First-principles data

Task: estimate the B2GP-PLYP-D3(BJ)//ωB97X-D3(BJ) result for the gas-phase dissociative electron attachment e⁻ + HfF → Hf + F⁻ (remark: not checked against measurements; an atom's spin-orbit lowering may be too small).
Answer: thermochemical threshold energy at 0 K 3.52 eV

Q: What does r2SCAN+rVV10 give for the reaction Si-O + HBr → Si-Br + H-O of one molecule with one Si-O bond in porous OSG (SiCOH) with CH3/Si = 2/3 (Si₂₇C₁₈O₄₅H₅₄ cell) (product state for one representative 1.62 Å bond, attacked Si coordinated to 3 O and 1 C, leaving O coordinated to 2 Si at 141° to that bond) (remark: the glass is a bond-switching model)?
A: The distance from the attacked Si to the leaving O is 3.46 Å, the distance from the attacked Si to the molecule's Br is 2.21 Å, the distance from the molecule's Br to the transferred H is 3.03 Å and the distance from the leaving O to the transferred H is 0.97 Å.

Q: What does r2SCAN+rVV10 give for the reaction P(SiH3)3(g) + Cl* → P(SiH3)2* + SiH3Cl(g) (exchange with a surface group; the two bonds swap partners) at a surface Si atom on Si(111) covered with adsorbed chlorine (1.15 nm² surface cell)?
A: The zero-point correction to the activation barrier (from the adsorbed state) is 0.09 eV, the zero-point correction to the transition-state energy (relative to the separated reactants) is 0.09 eV, the zero-point correction to the adsorption energy before reaction is 0.00 eV and the zero-point correction to the reaction energy (from the separated reactants to the separated products) is 0.05 eV.

Q: What does r2SCAN+rVV10 give for a (001)-oriented SrRuO₃/P4mm-BaTiO₃/SrRuO₃ heterostructure with SrO-terminated electrodes under short-circuit boundary conditions (17 cation planes thick, ending in TiO2, at -0.6% biaxial strain, cubic perovskite SrRuO3 strained to fit the film, abrupt single-domain model, at the interface that the polarization points toward) (remark: not checked against measurements)?
A: The distance from the film's outermost cations to the electrode's first plane is 1.88 Å, the buckling of the electrode's first plane is 0.09 Å, the Bader charge of the nearer half of the electrode is 0.85 e/nm², the mean Bader charge of the film's outermost O is -1.31 e and the greatest height of the film's O beyond its outermost cations is -0.07 Å.

Task: estimate the ωB97M-V//ωB97X-D3(BJ) result for the gas-phase formation of Al(CH₃)₂I and CH₄ from Al(CH₃)₃ and HI by protonolysis (remark: this method missed its lab check on activation energies).
Answer: activation enthalpy at 298 K (from separated reactants, singlet path) 5.9 kJ/mol

Q: What does r2SCAN meta-GGA give for an O atom (of a hydroxyl; neighbours Zn at 2.04 Å (which has 5 O), In at 2.23 Å (6 O), In at 2.38 Å (7 O); H at 0.970 Å; 0.97 Å from the defect) at interstitial H (charge +1; as a hydroxyl; nearest metals In at 2.5 Å, In at 2.7 Å, In at 2.7 Å, In at 2.7 Å and Zn at 2.7 Å) in amorphous In-Ga-Zn-O (In:Ga:Zn = 2:2:1) (remark: not checked against measurements; a learned potential made the glass; includes a lasting rearrangement of the glass; without the cell's charged background, about 0.2 eV higher per unit of positive charge; with the core hole its sign may differ)?
A: The initial-state O 1s binding-energy shift (relative to its element's mean in the defect-free film) is 0.50 eV and the initial-state O 1s binding-energy shift (relative to the same atom without the defect) is 1.19 eV.

Task: estimate the transition-state theory on optB88-vdW//r2SCAN+rVV10 result for the reaction [C2H3O2]* + AlMe2(OiPr) → Me* + [C2H3O2]AlMe(OiPr)* (AlMe2(OiPr) = isopropoxodimethylaluminium) at a full inhibitor layer of acetic acid (bound by AcOH → C2H3O2* + ½ H2; 7.6 per nm²) on pristine Ru(0001) (lateral cell area 1.57 nm², under 10 Pa of gas) (remark: not checked against measurements; the product can fall back, so it assumes a further step that takes 1 s; with estimated vibrations).
Answer: log10 of the net rate per site in s⁻¹, ignoring competing reactions (150 °C) -12.2, log10 of the net rate per site in s⁻¹, ignoring competing reactions (250 °C) -10.4 and log10 of the net rate per site in s⁻¹, ignoring competing reactions (350 °C) -9.9

Q: What does r2SCAN on r2SCAN+rVV10 geometries give for the reaction Hf-N + H2O → Hf-OH + H-N of one molecule with one Hf-N bond in amorphous Hf2Si2O5N2 (at one 2.08 Å bond picked for a low transition state and for a low product, with the attacked Hf bonded to 3 N and 2 O, and the leaving N to 1 Si and 2 Hf at angles of 97° and 117° to the bond) (remark: the same calculation in r2SCAN+rVV10 missed its lab check on reaction energies; a learned potential made the glass; other bonds change too; the search is unsure in glasses with a metal; the attacked bond doesn't fully break)?
A: The reaction energy (from the free gas and the empty glass, negative if favourable) is -1.51 eV.

Task: estimate the r2SCAN+rVV10 result for a free-standing (110) film of 12 cation layers cut from polar orthorhombic (Pca21) HfO2 (polar axis c, bare) (remark: the same calculation in HSE06 missed its lab check; the k-mesh can miss a band edge).
Answer: ionisation energy (from the bulk band edge, mean of both faces) 6.26 eV

Task: estimate the r2SCAN meta-GGA result for a substitutional tungsten impurity at the zirconium site in ordered Hf₀.₅Zr₀.₅O₂ (space group Cmmm) (remark: this charge state isn't settled).
Answer: Bader charge of the W atom (defect charge -2) 1.88 e

Task: estimate the r2SCAN+rVV10//rev-vdW-DF2 result for the sublimation 1/2 Li2(hmds)2(C4H10O)2(s) → LiC10H28NOSi2(g) (C4H10O has SMILES CCOCC) (crystalline molecular solid, P4̄n2 symmetry, primitive-cell Z = 2) (remark: the same calculation in rev-vdW-DF2 missed its lab check on differences between like compounds).
Answer: static sublimation energy (no vibrations) 161.6 kJ/mol and sublimation enthalpy at 298 K (estimated as the static energy minus 2RT) 156.6 kJ/mol

Q: What does HSE06 hybrid DFT give for BaMgGe (space group P4/nmm) (crystal structure from r2SCAN) (remark: its Fermi surface is small, so slight doping could change this greatly)?
A: The mean Fermi velocity is 5.05 ×10⁵ m/s.